Calculated properties

TiRh3 (space group Pm-3m) / DFT (LDA) / density of states within about 0.2 eV of the Fermi level 0.949 states/eV per atom / mean Fermi velocity 3.982 10⁵ m/s
wolframite-type nickel molybdate (space group P2/c), substitutional Se impurity at the Mo site (SeMo), 1-in-4 replacement / DFT (r2SCAN) (remark: not the ground state) / lattice constant a 4.549 Å / lattice constant b 5.598 Å / lattice constant c 4.839 Å / mean distance from the doped site to its 6 nearest neighbours 1.839 Å / change in volume per atom -2.069 %
RbScHgBr6 (space group P312) / DFT (r2SCAN) / lattice constant a 7.121 Å / lattice constant c 7.568 Å
AlFeMnV (110) (space group F4̄3m), slab thickness = 4.0 Å / PBEsol+DMFT / largest lasting moment of a d shell in the paramagnet 2.629 μB / largest instantaneous moment of a d shell 3.046 μB